Calculated properties

| formula | system | functional | remark | segregation energy from the same sort of site in bulk RuAl (negative if bound) (most stable site) [eV] |
|---|---|---|---|---|
| Ag substituting for Ru at the Σ3 (111)[1-10] symmetric tilt grain boundary in CsCl-type RuAl | segregant areal density 1.62 nm^-2 | RPBE | not checked against measurements; the solute's site lies off the boundary plane | 0.24 |